Within HSE06 (partly with r2SCAN force constants) + T-matrix and Boltzmann transport, oxygen-site chlorine in rutile SnO2 (space group P4_2/mnm) (charge +1, no free-carrier scattering, 1e20 defects/cm³, averaged over directions) (remark: the same calculation in r2SCAN missed its lab check on dopants that give free carriers; the defect's scattering is probably a little low; rough, as an atom is too loosely held to be harmonic) is found to have a lattice thermal conductivity at 300 K with defect scattering from force-constant changes only of 37.4 W/mK. Within HSE06, interstitial molybdenum in alpha-Al2O3 (space group R-3c) (charge +1, spin 1/2, about Ci symmetry, nucleus: Al with 6 O at 1.84 to 1.97 Å, 3.69 Å from the atom with the most spin, mean of 2 alike) is found to have a ²⁷Al nuclear quadrupole coupling constant (NQCC) of -2.94 MHz, an asymmetry parameter of the electric-field-gradient (EFG) tensor of 0.87, a spin density integrated over the atom's Voronoi cell of 0.002 electrons, a s-orbital spin population in the atom's PAW sphere of 0.001 electrons and a net p-electron spin within the atom's projector augmented-wave sphere of 0.001 electrons. Within PBEsol + non-self-consistent spin-orbit coupling on rescaled r2SCAN geometries, a free-standing (100) slab, 1.83 nm thick, of tantalum phosphide TaP (space group I4_1md) (11 atomic layers, 300 K, current along [001]) (remark: not checked against measurements; functionals differ widely on its moments) is found to have a G_ball/W of 1.77 G₀/nm, a Sharvin conductance per unit cross section GSh/A of 0.0755 ×10¹⁵ S/m², a ballistic G/A as a fraction of the bulk value of 3.98 and a conductivity normalised by its bulk value at the same constant τ of 2.03. An O atom (neighbours Zn at 2.05 Å (which has 5 O), Zn at 2.08 Å (4 O), Zn at 2.09 Å (4 O), Zn at 2.11 Å (5 O), Zn at 2.36 Å (6 O)) in amorphous In-Zn oxide (In:Zn = 1:2) (defect-free, quenched sample 3, 1 eV broadening, energy scale calibrated to ZnO's measured peak) was studied in r2SCAN with half a core hole (remark: not checked against measurements; a learned potential made the glass), where its absolute height of the 1st of 3 peaks in the oxygen K-edge absorption spectrum equals 1.49 Mb, its σ_peak (O K-edge, 2nd of 3 peaks) equals 0.82 Mb and its σ_abs at the 3rd of 3 O K-edge peaks equals 0.45 Mb. Within optB86b-vdW on r2SCAN geometries, vacancy-assisted indium migration in Ni-Al compound Ni2Al3 (space group P-3m1) (starting from In on Ni's site and a vacancy of Ni, whose lowest pair has In moved to Al's site) (remark: the same calculation in r2SCAN missed its lab check; an upper bound) is found to have an activation energy of diffusion at a fixed vacancy concentration of 1.54 eV. Within HSE06, aluminum-site potassium in 2H-AlN (charge -1, spin 1/2, about Cs symmetry, nucleus: Al with 4 N at 1.87 to 1.91 Å, 1.91 Å from the atom with the most spin) (remark: the isotropic part lacks core polarization) is found to have a smallest-magnitude principal component of A(²⁷Al) of -20.3 MHz, an intermediate-magnitude principal value of the ²⁷Al hyperfine tensor of -22.5 MHz and a largest-magnitude principal value of the ²⁷Al hyperfine tensor of -22.9 MHz. Within LC-ωPBE-D3(BJ)/SMD//B3LYP-D4, aqueous Zr–N bond cleavage by H2O2 (O–O bond intact) in the ZrF3-NH2 cluster model of an oxidized zirconium nitride surface (3 further explicit waters, etchant at 1 mol/L, a path on which the metal first binds the new group) (remark: this method missed its lab check; includes the metal's uptake of water; the metal may hold too few waters) is found to have a ΔG(separated reactants → reactant complex) at 25 °C of -138.8 kJ/mol, a Gibbs free energy of the first transition state (Zr-O bond formation) relative to the separated reactants at 25 °C of -119.3 kJ/mol, a ΔG of the first intermediate (bond unbroken, new non-aqua ligand on the metal) vs. separated reactants at 25 °C of -125.5 kJ/mol, a G(TS2, 3 H transfers) − G(separated reactants) at 25 °C of -110.6 kJ/mol, a G(INT2) − G(separated reactants) at 25 °C (bond intact, new non-aqua ligand on the metal) of -154.1 kJ/mol and a free energy of the third transition state (Zr-N bond breaking) with respect to the isolated reactants at 25 °C of -98.6 kJ/mol. Within r2SCAN-D4//ωB97X-D3(BJ), the gas-phase ligand exchange MoH2(EtCp)2 + AlH3 → MoH3(EtCp) + AlH2(EtCp) (remark: not checked against measurements) is found to have a 298 K reaction enthalpy of 222.2 kJ/mol. Within PBE0-D3(BJ)/SMD//B3LYP-D4 with no outer waters and a literature proton hydration energy, the aqueous equilibrium [FeCl3(H2O)3] ⇌ [FeCl3(OH)(H2O)]⁻ + H2O + H⁺ (remark: the same calculation in ωB97M-V/SMD missed its lab check; the method's mean absolute error on like measurements is 4.1 log units) is found to have an acid dissociation constant (pKa) at 25 °C of 2.5. CH3CH2CH3 adspecies on the Al termination of NiAl(100) was studied in rev-vdW-DF2 (remark: this method missed its lab check), where its ΔE_ads (negative for stable adsorption) equals -0.27 eV and its ΔEf [CH4(g)/H2(g) reference] equals 1.06 eV. Within transition-state theory with Eckart tunneling on r2SCAN-D4//ωB97X-D3(BJ), the gas-phase protolysis SiH2Cl2 + CH3CH2OH → SiHCl2OCH2CH3 + H2 (remark: the same calculation in ωB97M-V missed its lab check on rates) is found to have a log10(k∞/cm³ molecule⁻¹ s⁻¹) at 100 °C of -27.4, a log10(k∞/cm³ molecule⁻¹ s⁻¹) at 200 °C of -24.9, a log10(k∞/cm³ molecule⁻¹ s⁻¹) at 300 °C of -23.2 and a log10(k∞/cm³ molecule⁻¹ s⁻¹) at 400 °C of -21.9. Hf0.5Zr0.5O2:Mg (Pca2₁, 6.25% cation-site substitution, 3.12% of O sites vacant for charge balance) ((001) film at +2% biaxial strain, one quasi-random Hf15Zr15Mg2O62 cell, uniform polarization reversal through the tetragonal structure) was studied in r2SCAN+rVV10 (remark: this method missed its lab check; the tetragonal structure is distorted; real films switch at far lower fields), where its intrinsic Ec from the steepest slope of the path (forward) equals 13.0 MV/cm and its ideal coercive field from the steepest point of the switching energy profile, backward equals 12.2 MV/cm.